Relaxed structures from a DFT study of interstitial C near the interface of SiO2 on the polar faces of 4H-SiC (model 3)

They can include metastable forms and reference structures, such as a clean host or a free molecule. Learned potentials proposed many of the starting structures, and made any amorphous part.

A periodic cell (C92H8O62Si119), relaxed in HSE06:
281
Lattice="11.0972 0 0 -0.4268 11.089 0 -0.2774 0.1456 26.3739" pbc="T T T"
C 10.136 3.151 0.412
C 7.963 0.795 0.529
Si 9.764 1.333 0.64
C 7.112 3.765 0.648
C 4.097 4.494 0.615
C 3.257 7.492 0.597
C -0.398 11.081 0.583
C 5.004 1.531 0.711
C 1.942 2.181 0.736
C 5.491 9.661 0.662
C 1.144 5.22 0.766
C 9.284 5.989 0.792
C 6.298 6.715 0.76
C 0.323 8.171 0.808
C 8.494 8.985 0.801
C 2.378 10.43 0.857
Si 6.724 2.032 1.279
Si 3.689 2.75 1.255
Si 0.687 3.471 1.32
Si 8.84 4.246 1.258
Si 5.83 4.983 1.295
Si 2.85 5.745 1.281
Si 4.999 7.951 1.296
Si 7.173 10.204 1.331
Si 4.161 10.892 1.298
Si -0.11 6.455 1.383
Si 8.014 7.213 1.35
Si 2.015 8.672 1.389
Si 10.209 9.447 1.383
Si 1.514 0.589 1.627
C 10.332 1.46 2.304
C 6.734 2.014 3.18
C 3.721 2.762 3.177
C 0.757 3.523 3.243
C 8.872 4.204 3.181
C 5.865 4.978 3.187
C 2.894 5.74 3.187
C 8.02 7.215 3.231
C 5.011 7.947 3.194
C 7.174 10.169 3.218
C 4.181 10.886 3.207
C -0.098 6.462 3.262
C 2.039 8.667 3.273
C 10.175 9.446 3.276
C 1.637 0.53 3.429
C 9.753 1.258 3.554
Si 6.31 0.295 3.847
Si 5.437 3.254 3.813
Si 2.465 4.017 3.836
Si 7.589 5.465 3.82
Si 4.593 6.219 3.83
Si 6.723 8.432 3.84
Si 3.356 1.039 3.891
Si 8.397 2.525 3.892
Si 10.578 4.732 3.868
Si 1.615 6.946 3.879
Si 9.734 7.701 3.878
Si 3.745 9.17 3.867
Si 8.856 10.593 3.95
Si 0.38 1.808 3.969
Si 0.775 9.892 3.961
C 6.323 0.293 5.743
C 5.462 3.254 5.715
C 2.486 4.01 5.74
C 7.598 5.473 5.722
C 4.606 6.22 5.727
C 6.735 8.432 5.737
C 3.356 1.044 5.779
C 8.447 2.521 5.769
C 10.588 4.736 5.764
C 1.626 6.952 5.77
C 9.736 7.698 5.77
C 3.753 9.174 5.761
C 0.773 9.906 5.835
C 8.881 10.63 5.814
C 0.397 1.806 5.856
Si 5.884 4.983 6.344
Si 1.646 0.557 6.437
Si 9.76 1.291 6.387
Si 6.735 2.02 6.365
Si 3.76 2.775 6.371
Si 0.792 3.524 6.416
Si 8.883 4.251 6.372
Si 2.907 5.726 6.379
Si -0.08 6.464 6.392
Si 8.023 7.201 6.361
Si 5.029 7.937 6.372
Si 2.055 8.671 6.418
Si 10.165 9.408 6.437
Si 7.166 10.145 6.393
Si 4.192 10.893 6.388
C 6.735 2.017 8.242
C 8.889 4.252 8.248
C 5.881 4.985 8.232
C 8.031 7.203 8.247
C 1.632 0.549 8.324
C 9.738 1.281 8.265
C 3.752 2.773 8.253
C 0.784 3.527 8.299
C 2.902 5.727 8.27
C -0.072 6.478 8.283
C 5.028 7.934 8.261
C 2.054 8.674 8.306
C 10.165 9.417 8.319
C 7.17 10.138 8.272
C 4.182 10.89 8.27
Si 7.173 3.754 8.837
Si -0.087 0.059 8.941
Si 8.029 0.782 8.866
Si 5.018 1.535 8.878
Si 2.06 2.285 8.93
Si 10.167 3.006 8.882
Si 4.17 4.49 8.889
Si 1.2 5.247 8.925
Si 9.318 5.982 8.884
Si 6.326 6.712 8.866
Si 3.326 7.439 8.927
Si 8.46 8.913 8.927
Si 5.46 9.656 8.893
Si 2.479 10.399 8.931
Si 0.349 8.196 8.956
C 8.019 0.769 10.736
C 7.176 3.755 10.698
C 6.334 6.715 10.742
C -0.099 0.067 10.848
C 5.008 1.534 10.759
C 2.063 2.292 10.835
C 10.164 2.994 10.758
C 4.16 4.49 10.781
C 1.193 5.248 10.82
C 9.335 5.986 10.767
C 3.315 7.434 10.835
C 8.471 8.904 10.836
C 5.457 9.649 10.774
C 2.473 10.405 10.821
C 0.354 8.212 10.872
Si 6.737 2.022 11.279
Si 8.896 4.249 11.306
Si 5.889 4.987 11.302
Si 1.623 0.561 11.442
Si 9.681 1.295 11.43
Si 0.755 3.52 11.413
Si 8.039 7.158 11.436
Si 5.04 7.918 11.39
Si 7.17 10.138 11.386
Si 4.187 10.892 11.396
Si 3.777 2.781 11.473
Si 2.888 5.705 11.479
Si -0.071 6.482 11.468
Si 2.067 8.698 11.499
Si 10.165 9.439 11.518
C 6.73 2 13.087
C 8.922 4.26 13.126
C 5.87 4.992 13.116
C 1.621 0.596 13.322
C 0.723 3.526 13.291
C 5.043 7.884 13.262
C 7.156 10.112 13.258
C 4.206 10.887 13.277
C 9.624 1.307 13.353
C 2.878 5.683 13.436
C -0.048 6.494 13.384
C 8.042 7.109 13.359
C 2.097 8.728 13.432
C 3.811 2.788 13.451
C 10.169 9.466 13.475
Si 6.34 0.336 13.767
Si 0.253 1.803 13.838
Si 6.756 8.354 13.836
Si 3.376 1.029 13.918
Si 8.296 2.661 13.85
Si 5.665 3.307 13.881
Si 10.527 4.767 13.884
Si 7.551 5.268 13.871
Si 4.646 6.143 13.859
Si 2.403 3.92 14.038
Si 1.663 7.003 14.037
Si 9.728 7.689 14.011
Si 3.873 9.165 13.962
Si 8.792 10.666 13.993
Si 0.82 10.001 14.065
C 7.178 3.736 15.093
O 6.464 0.554 15.381
O 0.102 1.878 15.448
O 3.432 0.844 15.541
O 10.219 4.837 15.513
O 4.861 5.936 15.469
H 9.707 7.66 15.493
O 6.726 8.248 15.46
O 4.249 9.138 15.592
O 8.473 10.678 15.626
O 2.061 3.644 15.669
O 1.772 7.206 15.674
O 1.017 10.256 15.709
H 7.181 3.73 16.177
Si 7.123 11.095 16.441
Si 1.023 2.659 16.512
Si 5.572 8.736 16.482
Si 2.399 0.178 16.589
Si 10.52 4.889 17.097
Si 4.714 6.045 17.062
Si 1.862 6.768 17.228
O 1.712 1.461 17.328
O 6.32 9.941 17.266
O 7.914 1.194 17.451
O 0.013 3.438 17.505
O 0.593 5.878 17.5
O 3.181 5.895 17.486
O 5.236 7.523 17.494
O 5.494 4.845 17.786
O 2.706 10.538 17.814
O 9.328 5.492 18.015
O 1.816 7.857 18.422
Si 7.593 1.652 18.942
O 7.021 3.159 18.991
Si 5.713 4.086 19.19
Si 9.611 6.273 19.434
O 10.499 7.646 19.425
Si 2.559 10.534 19.424
O 4.456 3.164 19.623
O 6.52 0.667 19.663
Si 0.897 8.22 19.718
O 8.985 1.587 19.765
O 1.136 9.831 19.833
O 3.805 9.615 19.919
O 8.155 6.693 19.971
O 3.041 0.939 20.064
O 5.984 5.202 20.322
O 10.381 5.179 20.363
O 5.845 7.85 20.489
Si 3.834 2.175 20.756
Si 6.758 6.548 20.757
Si 4.754 8.92 21.025
O 1.345 7.63 21.171
Si 6.265 0.581 21.271
Si 9.038 1.669 21.368
O 5.016 1.523 21.651
O 5.577 10.14 21.72
O 2.926 3.05 21.759
O 9.405 3.162 21.806
Si 10.337 4.473 21.811
O 10.106 0.641 21.992
O 7.589 1.213 21.957
O 3.796 8.121 22.04
O 2.764 5.697 22.095
O 7.109 6.383 22.331
Si 2.45 7.275 22.3
O 0.681 4.119 22.415
Si 2.277 4.248 22.62
O 9.622 5.511 22.799
O 8.777 9.617 23.266
Si 8.23 5.985 23.409
Si 9.503 11.053 23.438
O 1.997 7.593 23.86
O -0.11 11.07 24.076
O 2.664 4.188 24.207
O 8.647 7.264 24.279
O 8.963 0.797 24.439
Si 8.061 8.73 24.415
O 7.7 4.93 24.48
O 6.455 8.648 24.518
O 7.093 2.448 24.568
O 5.223 4.114 24.609
O 5.84 11.104 24.566
O 3.948 9.076 24.674
O 4.041 6.389 24.772
Si 7.467 0.987 25.07
Si 3.87 4.81 25.119
Si 3.141 7.718 25.06
Si 6.711 3.875 25.166
Si 5.352 9.672 25.174
Si 0.918 0.365 25.516
O 1.423 1.94 25.702
H 9.962 3.686 25.767
O 8.549 9.389 25.793
O 1.809 10.519 25.79
H 4.715 1.652 25.987
H 0.818 5.374 26.042
H 6.045 6.863 26.04
H 9.051 6.173 26.077
H 0.053 8.322 26.085

A periodic cell (C92H8O62Si119), relaxed in HSE06:
281
Lattice="11.0972 0 0 -0.4268 11.089 0 -0.2774 0.1456 26.3739" pbc="T T T"
C 10.136 3.151 0.412
C 7.963 0.795 0.529
Si 9.764 1.333 0.64
C 7.112 3.765 0.648
C 4.097 4.494 0.615
C 3.257 7.492 0.597
C -0.398 11.081 0.583
C 5.004 1.531 0.711
C 1.941 2.182 0.736
C 5.491 9.662 0.662
C 1.143 5.22 0.767
C 9.284 5.989 0.792
C 6.298 6.715 0.76
C 0.323 8.171 0.808
C 8.494 8.985 0.801
C 2.378 10.43 0.857
Si 6.724 2.032 1.279
Si 3.689 2.751 1.255
Si 0.687 3.472 1.32
Si 8.84 4.246 1.258
Si 5.83 4.983 1.295
Si 2.85 5.745 1.281
Si 4.999 7.951 1.296
Si 7.173 10.204 1.331
Si 4.161 10.892 1.298
Si -0.111 6.455 1.383
Si 8.014 7.213 1.35
Si 2.015 8.672 1.389
Si 10.209 9.447 1.383
Si 1.514 0.589 1.628
C 10.332 1.461 2.304
C 6.734 2.014 3.18
C 3.721 2.762 3.177
C 0.757 3.523 3.243
C 8.872 4.204 3.181
C 5.865 4.978 3.187
C 2.894 5.74 3.187
C 8.02 7.215 3.231
C 5.011 7.947 3.194
C 7.174 10.169 3.218
C 4.181 10.886 3.207
C -0.098 6.462 3.263
C 2.039 8.668 3.273
C 10.175 9.446 3.276
C 1.637 0.53 3.429
C 9.753 1.258 3.554
Si 6.309 0.295 3.847
Si 5.437 3.254 3.813
Si 2.465 4.017 3.836
Si 7.589 5.465 3.82
Si 4.593 6.22 3.83
Si 6.723 8.432 3.84
Si 3.356 1.04 3.891
Si 8.397 2.525 3.892
Si 10.578 4.733 3.868
Si 1.615 6.946 3.879
Si 9.734 7.701 3.878
Si 3.745 9.17 3.867
Si 8.856 10.593 3.95
Si 0.38 1.809 3.969
Si 0.775 9.893 3.961
C 6.323 0.293 5.743
C 5.462 3.254 5.716
C 2.486 4.01 5.741
C 7.598 5.473 5.722
C 4.606 6.22 5.728
C 6.735 8.432 5.738
C 3.356 1.044 5.78
C 8.447 2.521 5.769
C 10.588 4.736 5.764
C 1.626 6.953 5.77
C 9.736 7.698 5.77
C 3.753 9.174 5.761
C 0.773 9.906 5.835
C 8.881 10.63 5.814
C 0.397 1.807 5.856
Si 5.884 4.983 6.344
Si 1.646 0.557 6.437
Si 9.76 1.291 6.387
Si 6.735 2.02 6.365
Si 3.76 2.775 6.371
Si 0.792 3.524 6.416
Si 8.882 4.251 6.372
Si 2.907 5.726 6.379
Si -0.08 6.464 6.392
Si 8.023 7.201 6.361
Si 5.029 7.938 6.372
Si 2.055 8.671 6.418
Si 10.165 9.408 6.437
Si 7.166 10.145 6.393
Si 4.192 10.893 6.388
C 6.735 2.017 8.242
C 8.889 4.252 8.248
C 5.881 4.985 8.232
C 8.03 7.203 8.247
C 1.632 0.549 8.324
C 9.738 1.282 8.265
C 3.752 2.773 8.254
C 0.784 3.527 8.299
C 2.902 5.727 8.27
C -0.072 6.478 8.283
C 5.028 7.934 8.261
C 2.054 8.675 8.306
C 10.165 9.417 8.32
C 7.17 10.138 8.272
C 4.182 10.89 8.27
Si 7.173 3.754 8.837
Si -0.087 0.059 8.941
Si 8.029 0.783 8.867
Si 5.018 1.535 8.878
Si 2.06 2.285 8.93
Si 10.167 3.006 8.882
Si 4.17 4.49 8.889
Si 1.2 5.247 8.925
Si 9.317 5.983 8.884
Si 6.326 6.712 8.866
Si 3.325 7.439 8.927
Si 8.46 8.913 8.927
Si 5.46 9.656 8.893
Si 2.479 10.399 8.931
Si 0.349 8.196 8.956
C 8.019 0.769 10.736
C 7.176 3.756 10.698
C 6.334 6.716 10.743
C -0.099 0.067 10.848
C 5.008 1.535 10.759
C 2.063 2.292 10.835
C 10.165 2.994 10.758
C 4.16 4.49 10.781
C 1.193 5.248 10.82
C 9.335 5.986 10.767
C 3.315 7.434 10.835
C 8.471 8.904 10.837
C 5.457 9.649 10.774
C 2.473 10.405 10.821
C 0.354 8.212 10.873
Si 6.737 2.022 11.28
Si 8.896 4.249 11.306
Si 5.889 4.987 11.302
Si 1.623 0.561 11.442
Si 9.681 1.295 11.43
Si 0.755 3.52 11.413
Si 8.039 7.158 11.436
Si 5.04 7.918 11.39
Si 7.17 10.138 11.386
Si 4.187 10.892 11.396
Si 3.777 2.781 11.473
Si 2.888 5.705 11.479
Si -0.071 6.482 11.468
Si 2.067 8.698 11.499
Si 10.165 9.439 11.518
C 6.73 2.001 13.087
C 8.922 4.26 13.126
C 5.87 4.993 13.116
C 1.621 0.596 13.323
C 0.723 3.526 13.291
C 5.043 7.884 13.262
C 7.156 10.112 13.259
C 4.206 10.887 13.277
C 9.624 1.308 13.353
C 2.878 5.683 13.436
C -0.048 6.495 13.384
C 8.042 7.109 13.359
C 2.097 8.728 13.432
C 3.811 2.788 13.451
C 10.169 9.466 13.475
Si 6.34 0.336 13.767
Si 0.253 1.803 13.838
Si 6.756 8.354 13.836
Si 3.376 1.029 13.919
Si 8.296 2.661 13.851
Si 5.665 3.307 13.881
Si 10.527 4.767 13.884
Si 7.551 5.268 13.871
Si 4.646 6.143 13.859
Si 2.403 3.92 14.038
Si 1.663 7.003 14.037
Si 9.728 7.689 14.011
Si 3.873 9.165 13.962
Si 8.792 10.666 13.993
Si 0.82 10.001 14.065
C 7.178 3.736 15.093
O 6.463 0.553 15.381
O 0.103 1.878 15.448
O 3.432 0.844 15.541
O 10.219 4.836 15.513
O 4.861 5.936 15.469
H 9.707 7.66 15.493
O 6.726 8.248 15.46
O 4.249 9.138 15.592
O 8.473 10.678 15.627
O 2.061 3.645 15.669
O 1.773 7.207 15.674
O 1.017 10.256 15.709
H 7.181 3.73 16.177
Si 7.123 11.095 16.441
Si 1.023 2.66 16.512
Si 5.571 8.736 16.482
Si 2.399 0.178 16.589
Si 10.52 4.889 17.097
Si 4.713 6.045 17.063
Si 1.863 6.769 17.229
O 1.712 1.461 17.328
O 6.32 9.941 17.266
O 7.913 1.194 17.451
O 0.014 3.438 17.505
O 0.592 5.879 17.499
O 3.181 5.895 17.487
O 5.235 7.523 17.494
O 5.494 4.845 17.786
O 2.706 10.538 17.814
O 9.328 5.492 18.016
O 1.816 7.857 18.423
Si 7.592 1.652 18.942
O 7.021 3.159 18.991
Si 5.713 4.085 19.191
Si 9.611 6.274 19.434
O 10.499 7.646 19.425
Si 2.558 10.534 19.424
O 4.455 3.165 19.624
O 6.52 0.666 19.663
Si 0.897 8.22 19.718
O 8.985 1.586 19.764
O 1.135 9.832 19.832
O 3.804 9.615 19.919
O 8.154 6.694 19.97
O 3.041 0.939 20.064
O 5.984 5.202 20.322
O 10.38 5.18 20.364
O 5.844 7.85 20.488
Si 3.834 2.175 20.756
Si 6.758 6.549 20.756
Si 4.754 8.92 21.025
O 1.344 7.631 21.171
Si 6.265 0.581 21.271
Si 9.038 1.668 21.367
O 5.017 1.523 21.651
O 5.577 10.14 21.72
O 2.926 3.05 21.759
O 9.404 3.162 21.804
Si 10.336 4.472 21.812
O 10.107 0.641 21.992
O 7.589 1.212 21.957
O 3.796 8.121 22.04
O 2.763 5.697 22.094
O 7.109 6.384 22.33
Si 2.449 7.275 22.3
O 0.68 4.118 22.415
Si 2.277 4.248 22.62
O 9.622 5.508 22.802
O 8.777 9.617 23.265
Si 8.229 5.986 23.41
Si 9.503 11.054 23.438
O 1.997 7.592 23.86
O -0.11 11.07 24.076
O 2.663 4.189 24.207
O 8.648 7.264 24.279
O 8.963 0.797 24.439
Si 8.062 8.73 24.415
O 7.697 4.934 24.482
O 6.456 8.649 24.517
O 7.094 2.45 24.568
O 5.221 4.111 24.61
O 5.84 11.105 24.566
O 3.949 9.075 24.674
O 4.041 6.389 24.772
Si 7.467 0.987 25.07
Si 3.87 4.81 25.119
Si 3.141 7.718 25.06
Si 6.71 3.876 25.167
Si 5.352 9.672 25.174
Si 0.918 0.365 25.516
O 1.423 1.941 25.702
H 9.962 3.685 25.767
O 8.549 9.389 25.793
O 1.809 10.519 25.79
H 4.715 1.652 25.987
H 0.818 5.374 26.042
H 6.045 6.863 26.04
H 9.051 6.173 26.077
H 0.052 8.322 26.085

A periodic cell (C92H8O62Si119, charge -1, net moment 1 μB), relaxed in HSE06:
281
Lattice="11.0972 0 0 -0.4268 11.089 0 -0.2774 0.1456 26.3739" pbc="T T T"
C 4.104 4.47 0.631
C 3.294 7.464 0.612
C 0.023 0.015 0.727
C 7.912 0.635 0.701
C 4.984 1.48 0.737
C 10.095 2.956 0.733
C 7.116 3.707 0.678
C 1.939 2.154 0.777
C 1.137 5.179 0.768
C 9.285 5.923 0.813
C 6.304 6.675 0.821
C 0.338 8.126 0.828
C 8.52 8.914 0.861
C 5.491 9.582 0.857
C 2.395 10.378 0.861
Si 9.71 1.19 1.226
Si 6.694 1.968 1.314
Si 3.689 2.723 1.262
Si 8.825 4.191 1.331
Si 5.833 4.939 1.328
Si 2.853 5.716 1.275
Si 4.169 10.839 1.349
Si 0.695 3.453 1.352
Si -0.117 6.415 1.391
Si 8.021 7.154 1.389
Si 4.999 7.891 1.378
Si 2.032 8.62 1.393
Si 10.228 9.404 1.421
Si 7.158 10.084 1.491
Si 1.598 0.508 1.63
C 9.688 1.221 3.185
C 6.702 1.975 3.216
C 3.698 2.726 3.192
C 0.717 3.458 3.246
C 8.832 4.192 3.23
C 5.84 4.933 3.222
C 2.862 5.694 3.198
C -0.117 6.419 3.276
C 8.002 7.168 3.274
C 4.989 7.885 3.269
C 2.029 8.629 3.287
C 10.17 9.389 3.309
C 7.159 10.091 3.338
C 4.142 10.851 3.254
C 1.587 0.506 3.425
Si 8.414 2.461 3.84
Si 5.414 3.211 3.839
Si 2.431 3.965 3.841
Si 6.284 0.252 3.88
Si 3.316 1.014 3.91
Si 0.274 1.75 3.904
Si 10.54 4.696 3.875
Si 7.557 5.428 3.86
Si 4.559 6.165 3.865
Si 1.592 6.907 3.889
Si 9.711 7.659 3.902
Si 6.703 8.37 3.908
Si 3.725 9.125 3.9
Si 8.869 10.607 3.905
Si 0.754 9.848 3.964
C 8.414 2.472 5.747
C 5.419 3.217 5.74
C 2.435 3.966 5.748
C 6.279 0.257 5.771
C 3.301 1.012 5.795
C 0.291 1.751 5.792
C 10.547 4.705 5.77
C 7.555 5.434 5.757
C 4.561 6.171 5.76
C 1.589 6.916 5.784
C 9.699 7.661 5.794
C 6.699 8.38 5.791
C 3.718 9.136 5.791
C 0.743 9.866 5.839
C 8.854 10.612 5.795
Si 1.584 0.521 6.418
Si 9.69 1.25 6.401
Si 6.702 1.986 6.366
Si 3.715 2.741 6.384
Si 0.731 3.478 6.395
Si 8.841 4.204 6.371
Si 5.843 4.943 6.37
Si 2.861 5.684 6.394
Si -0.118 6.43 6.405
Si 7.989 7.159 6.394
Si 4.989 7.894 6.4
Si 2.018 8.634 6.432
Si 10.126 9.38 6.434
Si 7.137 10.11 6.393
Si 4.147 10.86 6.404
C 6.697 1.99 8.248
C 1.577 0.527 8.312
C 9.692 1.252 8.275
C 3.707 2.745 8.265
C 0.735 3.483 8.286
C 8.849 4.216 8.254
C 5.839 4.954 8.255
C 2.856 5.694 8.284
C -0.114 6.445 8.296
C 7.993 7.169 8.275
C 4.983 7.9 8.284
C 2.009 8.645 8.319
C 10.122 9.389 8.323
C 7.134 10.109 8.279
C 4.136 10.863 8.283
Si 7.984 0.753 8.877
Si 4.978 1.51 8.883
Si 2.014 2.256 8.932
Si 10.121 2.974 8.89
Si 7.133 3.724 8.85
Si 4.127 4.461 8.902
Si 1.154 5.21 8.928
Si 9.277 5.948 8.9
Si 6.285 6.682 8.885
Si 3.279 7.409 8.941
Si 8.42 8.884 8.939
Si 5.419 9.628 8.899
Si 2.429 10.375 8.931
Si 10.536 11.118 8.947
Si 0.304 8.166 8.965
C 7.975 0.746 10.745
C 7.137 3.733 10.711
C 4.964 1.515 10.763
C 2.015 2.27 10.839
C 10.12 2.97 10.768
C 4.116 4.469 10.791
C 1.147 5.222 10.825
C 9.293 5.96 10.783
C 6.291 6.693 10.758
C 3.268 7.412 10.845
C 8.428 8.88 10.848
C 5.413 9.628 10.779
C 2.421 10.387 10.821
C 0.306 8.189 10.883
C 10.525 11.133 10.854
Si 6.693 2 11.288
Si 8.855 4.225 11.327
Si 5.847 4.963 11.313
Si 1.573 0.543 11.45
Si 9.636 1.272 11.441
Si 0.708 3.499 11.425
Si 4.994 7.898 11.398
Si 7.125 10.116 11.395
Si 4.139 10.872 11.394
Si 3.732 2.761 11.477
Si 2.843 5.683 11.487
Si -0.113 6.458 11.483
Si 7.995 7.135 11.451
Si 2.019 8.679 11.505
Si 10.119 9.419 11.533
C 6.685 1.982 13.094
C 8.881 4.242 13.148
C 5.827 4.974 13.123
C 1.569 0.586 13.329
C 0.675 3.516 13.302
C 4.997 7.87 13.266
C 7.108 10.095 13.262
C 4.152 10.873 13.269
C 9.577 1.29 13.362
C 3.765 2.776 13.447
C 2.835 5.668 13.438
C -0.088 6.482 13.401
C 7.997 7.092 13.374
C 2.049 8.718 13.434
C 10.121 9.454 13.492
Si 6.286 0.316 13.766
Si 6.708 8.34 13.846
Si 3.327 1.02 13.914
Si 0.202 1.796 13.853
Si 8.248 2.642 13.865
Si 5.619 3.288 13.888
Si 10.482 4.759 13.917
Si 7.503 5.249 13.887
Si 4.604 6.128 13.864
Si 2.358 3.909 14.043
Si 9.683 7.676 14.026
Si 3.825 9.153 13.963
Si 8.737 10.654 14.012
Si 1.629 6.994 14.052
Si 0.776 9.992 14.079
C 7.128 3.713 15.103
O 6.383 0.522 15.374
O 3.382 0.863 15.531
O 0.038 1.902 15.46
O 10.177 4.86 15.548
O 4.828 5.927 15.466
H 9.662 7.65 15.507
O 6.673 8.245 15.466
O 4.198 9.141 15.585
O 8.4 10.682 15.636
O 2.018 3.644 15.669
O 1.781 7.209 15.68
O 0.985 10.259 15.717
H 7.129 3.698 16.187
Si 0.971 2.676 16.524
Si 5.515 8.74 16.487
Si 7.044 11.104 16.458
Si 2.363 0.196 16.593
Si 10.504 4.936 17.137
Si 4.7 6.035 17.066
Si 1.88 6.783 17.245
O 1.655 1.469 17.324
O 6.258 9.936 17.276
O 7.781 1.223 17.431
O -0.007 3.478 17.525
O 0.591 5.92 17.501
O 3.167 5.857 17.485
O 5.17 7.529 17.485
O 5.545 4.877 17.761
O 2.711 10.596 17.802
O 9.356 5.567 18.089
O 1.874 7.881 18.425
O 7.119 3.222 18.946
Si 7.622 1.677 18.967
Si 5.801 4.114 19.168
O 10.568 7.769 19.422
Si 2.611 10.631 19.424
O 9.16 1.591 19.51
Si 9.632 6.431 19.471
O 4.499 3.251 19.58
Si 0.982 8.295 19.735
O 6.607 0.795 19.819
O 1.197 9.904 19.831
O 8.17 6.888 19.94
O 3.843 9.692 19.861
O 3.079 1.038 20.049
O 6.103 5.227 20.288
O 5.782 7.837 20.353
O 10.36 5.442 20.515
Si 3.894 2.276 20.742
Si 6.772 6.63 20.702
Si 4.858 9.036 20.932
Si 9.364 1.676 21.101
O 1.464 7.705 21.181
O 10.098 3.034 21.495
O 5.806 10.164 21.503
Si 6.432 0.728 21.553
O 5.071 1.672 21.63
O 10.278 0.466 21.7
O 7.884 1.627 21.734
O 2.916 3.193 21.689
Si 10.416 4.547 21.85
O 3.909 8.323 22.036
O 3.003 5.839 22.098
O 7.095 6.504 22.284
Si 2.621 7.409 22.293
O 0.775 4.571 22.519
Si 2.381 4.425 22.593
O 9.319 5.107 22.892
Si 9.693 11.135 23.244
O 6.492 0.574 23.278
O 8.938 9.714 23.313
Si 8.13 6.043 23.42
O 2.22 7.714 23.875
O 9.217 1.105 24.037
O 0.006 11.135 24.038
O 8.79 7.344 24.098
Si 7.595 1.258 24.202
O 2.729 4.288 24.186
O 7.534 2.855 24.411
Si 8.226 8.807 24.429
O 6.624 8.866 24.571
O 5.211 3.946 24.692
O 7.366 5.371 24.663
O 4.202 6.412 24.828
O 4.194 9.197 24.829
Si 3.934 4.826 25.133
Si 3.358 7.808 25.079
Si 6.745 3.983 25.191
Si 5.609 9.864 25.414
Si 0.85 0.394 25.549
C 7.146 0.369 25.708
O 1.377 1.961 25.746
O 1.756 10.54 25.821
O 8.739 9.273 25.886
H 4.71 1.605 26.013
H 9.846 3.146 26.01
H 0.806 5.325 26.044
H 9.027 6.109 26.096
H 6.046 6.846 26.101
H 0.065 8.286 26.106
